Calculated properties

Ga3PdSc4 in P4/mmm, (110) surface plane, 9.4 Å film | HSE06 | DOS near E_F (about ±0.2 eV): 0.527 states/eV per atom
Ag3Au2Pd2 in C2/m, (100) surface plane, 8.8 Å film | MS-B86bl | DOS near E_F (about ±0.2 eV): 0.287 states/eV per atom
Zr2Ni2Sn in P42/mnm, (100) surface, 7.0 Å film | SOGGA | DOS near E_F (about ±0.2 eV): 0.884 states/eV per atom
Fe4MoTa, (10-10)-oriented film, about 8 Å thick, with Co for the outermost Fe | GGA-PBEsol | DOS near E_F (about ±0.2 eV): 1.424 states/eV per atom | spin polarization P close to the Fermi level: -10.87 % | maximum site-projected spin moment: 1.637 μ_B
Rh5Al in Cmmm | BEEF-vdW | DOS near E_F (about ±0.2 eV): 1.160 states/eV per atom
Ta3Ge2 in P4/mbm | WC | DOS near E_F (about ±0.2 eV): 0.555 states/eV per atom
WTi3C4 in I4/mmm | HSE12s | DOS near E_F (about ±0.2 eV): 0.228 states/eV per atom
V3PtN in C2/m, (100) surface, 8.8 Å film | GGA-PBEsol | DOS near E_F (about ±0.2 eV): 0.996 states/eV per atom
LiNi2Si in Fm-3m | HSE06 | DOS near E_F (about ±0.2 eV): 0.412 states/eV per atom | Fermi velocity averaged over the Fermi surface: 7.210 10⁵ m/s
TiZrAs in I4/mmm, (100) surface plane, 5.6 Å film | LDA | DOS near E_F (about ±0.2 eV): 1.473 states/eV per atom
Ni2CoB in Cmcm, (110) surface plane, 10.3 Å film | HSE06 | DOS near E_F (about ±0.2 eV): 0.263 states/eV per atom | spin polarization P close to the Fermi level: -9.26 % | maximum site-projected spin moment: 2.131 μ_B
Al3CuNi4 in P4/mmm, (110) surface plane, 4.1 Å film | LDA (remark: doubtful) | DOS near E_F (about ±0.2 eV): 0.612 states/eV per atom
NbPd, (100) film, about 9 Å thick (on the ordered crystal's own axes), with Hf for the outermost Nb | v2-sregTM | DOS near E_F (about ±0.2 eV): 0.684 states/eV per atom
Sc3S2 in R-3c, (0001) surface, 8.8 Å film | HSE06 | DOS near E_F (about ±0.2 eV): 0.806 states/eV per atom
MoV11 in Immm, (001) surface plane, 19.0 Å film | vdW-DF3-opt2 | DOS near E_F (about ±0.2 eV): 1.596 states/eV per atom
orthorhombic MoB, (100) surface plane, 9.4 Å film | r²SCAN | DOS near E_F (about ±0.2 eV): 0.514 states/eV per atom
corundum-type V2O3 | r²SCAN | DOS near E_F (about ±0.2 eV): 0.499 states/eV per atom | spin polarization P close to the Fermi level: 100 % | maximum site-projected spin moment: 1.660 μ_B; vs measured: ordered moment = 1.2 μB (for V)
Cu2RhBa in R-3m, (11-20) surface plane, 6.4 Å film | GGA-PBEsol | DOS near E_F (about ±0.2 eV): 0.680 states/eV per atom
W8Ti in I4/mmm, (100) surface plane, 9.5 Å film | r²SCAN | DOS near E_F (about ±0.2 eV): 0.658 states/eV per atom
Pd5Mo in Cmmm, (010) surface plane, 11.6 Å film | HSE06 | DOS near E_F (about ±0.2 eV): 0.496 states/eV per atom
InPdSr in P-62m, (10-10) surface plane, 13.0 Å film | r²SCAN (remark: doubtful) | DOS near E_F (about ±0.2 eV): 0.566 states/eV per atom
Mn3Sc2Ge in P63/mmc, (10-10) surface plane, 12.7 Å film | HSE06 | DOS near E_F (about ±0.2 eV): 0.356 states/eV per atom | spin polarization P close to the Fermi level: -32.04 % | maximum site-projected spin moment: 4.151 μ_B
TiTe4, (110)-oriented film, about 14 Å thick | HSE06 | DOS near E_F (about ±0.2 eV): 0.201 states/eV per atom
CuGd2O4 in I4/mmm | optPBE-vdW | DOS near E_F (about ±0.2 eV): 0.102 states/eV per atom | spin polarization P close to the Fermi level: 3.70 % | maximum site-projected spin moment: 6.759 μ_B
Bi2Sn2Cu3Au in P3m1, (11-20) surface plane, 6.4 Å film | r²SCAN (remark: doubtful) | DOS near E_F (about ±0.2 eV): 0.429 states/eV per atom
PdIn in P213, (001) surface, 10.4 Å film | r²SCAN+D3(BJ)-ATM (remark: doubtful) | DOS near E_F (about ±0.2 eV): 0.323 states/eV per atom
Hf6C3N2O in C2/m, (100) surface plane, 13.7 Å film | GGA-PBEsol | DOS near E_F (about ±0.2 eV): 0.234 states/eV per atom
TiAl5 in Cmmm, (010) surface, 12.5 Å film | r²SCAN | DOS near E_F (about ±0.2 eV): 0.460 states/eV per atom
TiMo3 in P21/m, (010) surface, 8.8 Å film | vdW-DF2 | DOS near E_F (about ±0.2 eV): 0.880 states/eV per atom
Mo4BSi in P4/mcc, (101) surface plane, 7.4 Å film | optPBE-vdW | DOS near E_F (about ±0.2 eV): 0.673 states/eV per atom
MnNiN2 in I-42d, (110) surface, 7.5 Å film | r²SCAN+rVV10 | DOS near E_F (about ±0.2 eV): 0.610 states/eV per atom
face-centered cubic Tm | LDA+U | DOS near E_F (about ±0.2 eV): 7.542 states/eV per atom | Fermi velocity averaged over the Fermi surface: 0.570 10⁵ m/s | spin polarization P close to the Fermi level: -85.44 % | maximum site-projected spin moment: 1.222 μ_B; vs measured: Tm (hexagonal, P63/mmc): ordered moment = 7 μB (for Tm, neutron diffraction)